Task: estimate the MACE-MPA-0 (machine-learned potential) result for Cr₄V₃Si (space group #47).
Answer: arithmetic mean of the Voigt and Reuss shear moduli 93.86 GPa, Young's modulus (Voigt–Reuss–Hill average) 246.7 GPa, polycrystalline Poisson's ratio ν (Hill average) 0.314, longitudinal acoustic velocity (polycrystalline average) 7.261 km/s, aggregate shear-wave velocity V_S 3.779 km/s and θ_D from elastic constants 545.7 K

Task: estimate the r²SCAN result for InCuMg₂S₄ (space group #121).
Answer: arithmetic mean of the Voigt and Reuss shear moduli 23.20 GPa, Young's modulus (Voigt–Reuss–Hill average) 62.31 GPa, stiffness matrix element C11 83.24 GPa, stiffness matrix element C12 58.50 GPa and stiffness matrix element C13 56.88 GPa